Simulation summary

Mg6CuSb in #38 by r2SCAN => density of states N(E) averaged over approximately E_F ± 0.2 eV 0.267 states/eV per atom